Calculated properties

SevenNet-l3i5 (machine-learned potential) gives PuNi3 (Pm-3m, cubic) a polycrystalline shear modulus in the Voigt-Reuss-Hill approximation of 46.77 GPa, a Young's modulus (Voigt–Reuss–Hill average) of 127.2 GPa, an elastic modulus C11 of 202.4 GPa, an elastic modulus C12 of 125.9 GPa, an elastic modulus C44 of 53.48 GPa and a Poisson's ratio (Hill) of 0.360.
SG4 predicts that Sc2Nb2Fe2SiGe3 (Cm, monoclinic) ((100) plane strained biaxially by +1.5%) has a mean density of states in a window of roughly ±0.2 eV centred on E_F of 0.723 states/eV per atom.
PBEsol gives CaMgCo4 (F-43m, cubic) a ρ of 5.990 g/cm³, a mean NN distance of 2.582 angstrom, a cell parameter a of 6.930 angstrom and an average nearest-neighbor distance at the 6-coordinate Co site of 2.450 angstrom.
PET-OMat-S (machine-learned potential) predicts that HfSiSe (P4/nmm) (+1% biaxial strain in the (100) plane) has a minimum optical phonon frequency ω_min at the Γ point (imaginary modes negative) of 85.50 cm^-1.
LDA gives C6H3F3 (C2/c, monoclinic) (remark: doubtful: it includes the strain energy of another functional's geometry) a formation enthalpy of -0.44 eV atom⁻¹.
PBEsol gives BaCaPt (P4/nmm, tetragonal) a polycrystalline shear modulus in the Voigt-Reuss-Hill approximation of 13.69 GPa, a Young's modulus (Voigt–Reuss–Hill average) of 36.67 GPa, an elastic modulus C11 of 57.05 GPa, an elastic modulus C12 of 22.38 GPa, an elastic modulus C13 of 32.44 GPa and an elastic modulus C33 of 53.89 GPa.
PET-MAD-S 1.6 (machine-learned potential) predicts that Mg3Hg2S5 (I-4m2, tetragonal) (using the Mg3Hg2Se5 cell parameters) has a polycrystalline shear modulus in the Voigt-Reuss-Hill approximation of 19.79 GPa, a Young's modulus (Voigt–Reuss–Hill average) of 48.69 GPa, an elastic modulus C11 of 60.27 GPa, an elastic modulus C12 of 8.22 GPa, an elastic modulus C13 of 21.95 GPa and an elastic modulus C33 of 45.76 GPa.
r2SCAN predicts that FeSn2TaO8 (Immm, orthorhombic) (remark: not the ground state) has a mean atomic volume of 11.6 Å^3/atom.
r2SCAN predicts that A15 Ta3Au (-3% biaxial (111) strain at constant perpendicular cell length) has a mean density of states in a window of roughly ±0.2 eV centred on E_F of 1.329 states/eV per atom, a strain energy of 49.02 meV per atom and a ⟨σ_∥⟩ (tension positive) of -15.81 GPa.
r2SCAN predicts that Sr2Pd4ZnSi3 (P-4m2, tetragonal) has a formation enthalpy of -0.73 eV atom⁻¹.
PET-OMat-S (machine-learned potential) gives Sc5Cu4Al (P4/mmm, tetragonal) an elastic modulus C44 of 55.73 GPa, a Poisson's ratio (Hill) of 0.304, an aggregate compressional wave velocity V_P of 5.300 km/s, an isotropic aggregate V_S of 2.812 km/s and a Debye temperature from elastic constants of 359.3 K.
r2SCAN predicts that Sr4Sn3O10 (I4/mmm, tetragonal) has a mean atomic volume of 14.0 Å^3/atom.
LDA gives AuSnSb (F-43m, cubic) a mean atomic volume of 24.7 Å^3/atom.
r2SCAN predicts that LiO2 (Pa-3, cubic) has a cell parameter a of 4.771 angstrom, a ρ of 2.382 g/cm³ and a mean NN distance of 1.585 angstrom.
TPSS predicts that Y4PtAl3 (Pmm2, orthorhombic) (-4.5% biaxial (010) strain at constant perpendicular cell length) has a mean density of states in a window of roughly ±0.2 eV centred on E_F of 0.860 states/eV per atom.
PET-MAD-S 1.6 (machine-learned potential) predicts that MgZnPb4Sn2Se4S4 (Pm, monoclinic) (pressure: 4 GPa) has a mean atomic volume of 23.5 Å^3/atom.
r2SCAN gives Zr2AuNiCu2In2 (P-4m2, tetragonal) an elastic modulus C33 of 169.7 GPa, an elastic modulus C44 of 77.97 GPa, a Poisson's ratio (Hill) of 0.337, an aggregate compressional wave velocity V_P of 4.584 km/s, an isotropic aggregate V_S of 2.273 km/s and a Debye temperature from elastic constants of 296.1 K.
r2SCAN gives Sc3Ni (Cmcm, orthorhombic) ((001) plane strained biaxially by -3%) a maximum distance from Sc to its first-shell neighbors of 2.591 angstrom and a lattice strain Δd/d_0 of the (001) planes of 2.841 %.
PBEsol gives Pb2AlNbO6 (Fm-3m, cubic) ([110] axis strained uniaxially by +1.2%) an electron band mass of 0.55 m0.
PBEsol gives anti-CdI2-type Ti2O (P-3m1) (-3% uniaxial strain along [1-100], other dimensions held) a mean density of states in a window of roughly ±0.2 eV centred on E_F of 0.352 states/eV per atom, a ⟨v_F⟩ of 3.827 10⁵ m/s, a strain energy of 13.06 meV per atom and a stress along the uniaxial loading direction (positive for tension) of -11.77 GPa.
PBEsol predicts that BaEu2Cu6Al3 (C2/m) (+2.4% biaxial strain in the (010) plane) has a mean atomic volume of 20.9 Å^3/atom.
PET-MAD-S 1.6+D3(BJ) (machine-learned potential) gives C48H20Cl4 (P-1, triclinic) (pressure: 4 GPa) (remark: without LO-TO splitting) a top zone-centre optical mode of 3312 cm^-1.
HSE06 predicts that β-UCdO4 has a calculated band-gap energy of 3.86 eV.
r2SCAN predicts that Pt4B (R-3m) has a formation enthalpy of -0.16 eV atom⁻¹.